With PET-OMat-S (machine-learned potential), we obtain for a (001)-oriented Fe₄Ni₇Pd surface (P-1) (slab thickness = 6.1 Å) a surface energy γ of 2.16 J/m².

With PET-MAD-S 1.6 (machine-learned potential), we obtain for a (0001)-oriented Fr₂RbSb surface (P6₃/mmc) (slab thickness = 12.0 Å) a surface energy γ of 0.13 J/m².

With r2SCAN, we obtain for a (100)-oriented SbTaTi surface (I4/mmm) (slab thickness = 6.0 Å) a surface energy γ of 1.78 J/m².

With PBEsol+D3, we obtain for a (100)-oriented ordered In₀.₈Al₀.₂P₀.₄Sb₀.₆ surface (C2) (slab thickness = 19.5 Å) (remark: doubtful: it includes the strain energy of another functional's geometry) a surface energy γ of 0.86 J/m².

Calculations on a (100)-oriented HfNiSi₂Ti surface (I-4m2) (slab thickness = 5.7 Å) with PET-OMat-S+D3(BJ) (machine-learned potential) yield a surface energy γ of 2.31 J/m².

With PBEsol, we obtain for the (110) surface of LiBi (P4/mmm) (21.3 Å film) (remark: doubtful) a surface energy γ of 0.41 J/m².

Calculations on a (110)-oriented S₄Ti₅ surface (I4/m) (slab thickness = 19.7 Å) with r2SCAN yield a surface energy γ of 0.68 J/m².

Calculations on a (100)-oriented Ni₆PdPt₂ surface (P4₂/mnm) (slab thickness = 7.7 Å) with r2SCAN yield a surface energy γ of 2.26 J/m².

With r2SCAN, we obtain for the (101) surface of NbPd2Al3 (P4/mmm) (14.1 Å film) a surface energy γ of 1.89 J/m².

With PBEsol, we obtain for the (010) surface of SmNbO4 (C2/c) (5.5 Å film) a surface energy γ of 1.14 J/m².

With HSE06, we obtain for a (100)-oriented Al₂Fe₃ surface (Fdd2) (slab thickness = 8.6 Å) (remark: doubtful: it includes the strain energy of another functional's geometry) a surface energy γ of 1.64 J/m².

With HSE06, we obtain for a (100)-oriented OPb surface (P2₁2₁2₁) (slab thickness = 7.9 Å) a surface energy γ of 0.22 J/m².

With PET-OMAD-S (machine-learned potential), we obtain for a (100)-oriented MgNa₂Se₄Sn surface (I-4) (slab thickness = 6.9 Å) (remark: doubtful: the cells may differ in a second way, such as a distortion that only some of them made, so their differences needn't come from the stated change) a surface energy γ of 0.29 J/m².

Calculations on a (11-20)-oriented BiInTe₂ surface (R3m) (slab thickness = 6.6 Å) with PBEsol yield a surface energy γ of 0.37 J/m².

With HSE06, we obtain for a (010)-oriented Ba₂In₄IrPd surface (Amm2) (slab thickness = 9.0 Å) (remark: doubtful: it includes the strain energy of another functional's geometry) a surface energy γ of 0.83 J/m².

Calculations on a (110)-oriented Ga-III surface (I4/mmm) (slab thickness = 9.9 Å) with r2SCAN yield a surface energy γ of 0.59 J/m². Experiment gives Ga (Cmce) a mean surface energy of 0.77 J/m² (293 K).

Calculations on a (11-20)-oriented AgAuNa₂Te₂ surface (P-6m2) (slab thickness = 7.0 Å) with MACE-MPA-0 (machine-learned potential) yield a surface energy γ of 0.28 J/m².

With HISS, we obtain for the (11-20) surface of GeSi3C (R-3m) (7.2 Å film) (remark: doubtful: it includes the strain energy of another functional's geometry) a surface energy γ of 1.36 J/m².

With PET-OMAD-S (machine-learned potential), we obtain for the (11-20) surface of GaAl4P2As3 (R3m) (5.9 Å film) a surface energy γ of 0.87 J/m².

Calculations on a (0001)-oriented rhombohedral FNdO surface (R-3m) (slab thickness = 13.0 Å) with r2SCAN (remark: doubtful: the cell isn't fully relaxed) yield a surface energy γ of 0.99 J/m².

Calculations on the (10-10) surface of Y3PtIn5 (P-62m) (6.4 Å film) with LDA (remark: doubtful: it includes the strain energy of another functional's geometry) yield a surface energy γ of 1.31 J/m².

With SevenNet-l3i5 (machine-learned potential), we obtain for a (110)-oriented CrMoNbTa surface (F-43m) (slab thickness = 6.6 Å) a surface energy γ of 2.12 J/m².

Calculations on a (001)-oriented Ba₂LaO₃ surface (Immm) (slab thickness = 11.5 Å) with BEEF-vdW (remark: doubtful: it includes the strain energy of another functional's geometry) yield a surface energy γ of 0.38 J/m².

Calculations on a (11-20)-oriented ordered AlP₀.₄As₀.₄Sb₀.₂ surface (R3m) (slab thickness = 6.0 Å) with HSE12 (remark: doubtful: it includes the strain energy of another functional's geometry) yield a surface energy γ of 0.84 J/m².

Calculations on a (110)-oriented As₃Ba surface (P2₁/c) (slab thickness = 9.9 Å) with LDA (remark: doubtful: it includes the strain energy of another functional's geometry) yield a surface energy γ of 0.51 J/m².

With r2SCAN, we obtain for the (001) surface of Sc3SeS2 (Immm) (22.2 Å film) a surface energy γ of 1.29 J/m².

Calculations on a (11-20)-oriented AuRbTe surface (P6₃/mmc) (slab thickness = 9.4 Å) with PET-OMat-S (machine-learned potential) yield a surface energy γ of 0.12 J/m².

With HSE06, we obtain for a (11-20)-oriented HgSnSr surface (P6₃mc) (slab thickness = 9.8 Å) (remark: doubtful: it includes the strain energy of another functional's geometry) a surface energy γ of 0.70 J/m².

Calculations on a (010)-oriented Mo₃Ti surface (Cmmm) (slab thickness = 11.2 Å) with BEEF-vdW (remark: doubtful: it includes the strain energy of another functional's geometry) yield a surface energy γ of 2.65 J/m².

With MACE-MPA-0 (machine-learned potential), we obtain for the (001) surface of VSiO3 (C2/c) (7.4 Å film) (remark: not the ground state) a surface energy γ of 1.24 J/m².

Calculations on a (11-20)-oriented Co₂CuNi surface (P3m1) (slab thickness = 7.4 Å) with r2SCAN yield a surface energy γ of 2.36 J/m².

Calculations on a (100)-oriented ClKMoO₅P surface (P4/nmm) (slab thickness = 6.4 Å) with r2SCAN yield a surface energy γ of 0.21 J/m².